Simulation summary

Within DFT (r2SCAN), the (001) surface of KBa3ZnTa3N8 (P21/c) is found to have a surface formation energy of 1.02 J/m².
Within r2SCAN+D4, the (0001) face of TaSe2 (P-62c) is found to have a surface formation energy of 0.12 J/m².
The (111) face of cubic InN was studied in DFT (r2SCAN), where its surface formation energy equals 2.16 J/m².
The (11-23) surface of Ge3Te2O12 (R-3) was studied in DFT (r2SCAN), where its surface formation energy equals 1.08 J/m².
The (103) face of Ta4NbWRe4 (I4/mmm) was studied in DFT (r2SCAN), where its surface formation energy equals 3.66 J/m².
Within DFT (r2SCAN), the (001) face of Sr2Al7Ge (P4/mmm) (a different cut) is found to have a surface formation energy of 0.71 J/m².
The (0001) face of WMoSe2S2 (P3m1) was studied in r2SCAN+rVV10, where its surface formation energy equals 0.21 J/m².
Within r2SCAN+rVV10, the (010) face of MgAlAsTe (Pca2_1) is found to have a surface formation energy of 0.44 J/m².
The (105) face of Co5SiB2 (I4/mcm) was studied in DFT (r2SCAN), where its surface formation energy equals 2.55 J/m².
Within r2SCAN+rVV10, the (01-14) face of Ra6AgS5 (P-3m1) is found to have a surface formation energy of 0.42 J/m².
The (311) surface of LiHf2S4 (Fd-3m) was studied in r2SCAN+rVV10, where its surface formation energy equals 0.91 J/m².
Within DFT (r2SCAN), the (110) face of Zn2PdO4 (P4_122) is found to have a surface formation energy of 1.35 J/m².
Within DFT-PBEsol, the (11-1) face of PtInSi4P3 (P1) (remark: may be polar) is found to have a surface formation energy of 1.03 J/m².
Within r2SCAN+rVV10, the (001) face of NaIr3GaAl2 (P4/nmm) is found to have a surface formation energy of 0.30 J/m².
Within DFT-PBEsol, the (010) face of Rh3In5SiTe (Fmm2) is found to have a surface formation energy of 1.04 J/m².
Within DFT (r2SCAN), the (10-17) face of alpha-LiAlO2 is found to have a surface formation energy of 1.26 J/m².
The (211) face of ScAg3Hg4 (Im-3m) was studied in DFT (r2SCAN), where its surface formation energy equals 0.63 J/m².
Within DFT (r2SCAN), the (101) surface of stannite Cu2HgSnSe4 (I-42m) is found to have a surface formation energy of 0.37 J/m².
The (221) face of B2 HfNi (Pm-3m) (ISPIN = 1) was studied in DFT (r2SCAN), where its surface formation energy equals 1.96 J/m².
Within DFT (r2SCAN), the (112) surface of chalcopyrite BeSnAs2 (I-42d) (remark: may be polar) is found to have a surface formation energy of 0.88 J/m².
Within DFT (r2SCAN), the (20-21) face of Ni3ZnGa2 (P6/mmm) (ISPIN = 1) is found to have a surface formation energy of 1.62 J/m².
Within DFT (r2SCAN), the (110) surface of CuTiRuO6 (Pna21) is found to have a surface formation energy of 1.00 J/m².
Within DFT (r2SCAN), the (010) face of Lu6Sc5AlO18 (Cm) is found to have a surface formation energy of 1.37 J/m².
The (01-12) face of KBa7Bi3Te3 (R3) was studied in r2SCAN+rVV10 (remark: perhaps lowered by a distortion), where its surface formation energy equals 0.56 J/m².